At the r2SCAN on r2SCAN+rVV10 geometries level, one Ar atom in a-SiOC (9 at.% C, H-free, Si42C10O64 supercell) (most stable location in one simulation box, center-to-nearest-atom distance in undisturbed glass: 3.41 Å, shortest contact: Ar···O 3.42 Å) (remark: not checked against measurements; the glass is a bond-switching model) shows a solution energy (relative to the free gas, negative if bound) of -0.08 eV.

According to rev-vdW-DF2, Al(N(CH3)2)(CH3)2* → Al(CH3)2* + N(CH3)2* on the Al-terminated γ-TiAl(110) surface (remark: further bonds break past the saddle) has a length of the breaking Al-N bond in the transition state of 3.24 Å, a magnitude of the TS imaginary frequency with the slab atoms held fixed of 87 cm^-1, a net QTAIM charge on the adsorbate in the transition state of -1.38 e and a ZPE correction to E_a,fwd of -0.06 eV.

At the HSE06 on r2SCAN geometries level, an O atom (neighbours Zn at 1.97 Å (which has 4 O), In at 2.04 Å (5 O), In at 2.05 Å (3 O); 5.2 Å from the defect) at an O vacancy holding one H (charge 0; as H on metal; the missing O was bonded to 2 Ga and 2 Zn; nearest metals Ga at 1.7 Å, Zn at 2.5 Å, Ga at 2.9 Å, In at 3.3 Å and Zn at 3.5 Å) in amorphous InGaZnO4 of low density (5.24 g/cm³) (remark: a learned potential made the glass; this form is never the stable one in HSE06) shows an atomic s spin population ρ_s in the PAW sphere of 0.009 electrons and a p-electron spin moment of the atom within its PAW sphere of 0.069 electrons.

According to r²SCAN, La-substituted polar orthorhombic Hf0.5Zr0.5O2 with La on 6.25% of cation sites and 1.56% of the O sites vacant to compensate it (on a (111) polar-phase template at -1% epitaxial strain, in its own energetically favored orientation, one Hf15Zr15La2O63 quasirandom configuration) (remark: not checked against measurements) has an energy difference from the polar Pca2_1 film, E − E_film(Pca2_1) of 0.0 meV per formula unit.